First-principles data

Calculations on W diffusion by exchange with a vacancy in IrAl in Pm-3m, #221 (on Ir's site, paired with a vacancy of Ir) with RPBE on r2SCAN geometries (remark: not checked against measurements; may not be converged with the cell's size; a structure wasn't relaxed in its final electronic state) yield a vacancy–solute binding energy, positive for attraction of -0.29 eV. Calculations on Zn diffusion by exchange with a vacancy in HfB2 in P6/mmm, #191 (on Hf's site, paired with a vacancy of Hf) with r²SCAN (remark: not checked against measurements; may not be converged with the cell's size) yield a vacancy–solute binding energy, positive for attraction of -0.18 eV. With RPBE on r2SCAN geometries, we obtain for Mg diffusion by exchange with a vacancy in ZrSi2 in Cmcm, #63 (on Si's site, paired with a vacancy of Si, axes c < a < b) (remark: not checked against measurements) a vacancy–solute binding energy, positive for attraction of -0.13 eV. Calculations on Os migration by the vacancy mechanism in TiB2 in P6/mmm (on Ti's site, paired with a vacancy of Ti) with PBEsol on r2SCAN geometries (remark: not checked against measurements; may not be converged with the cell's size) yield a vacancy–solute binding energy, positive for attraction of 0.93 eV.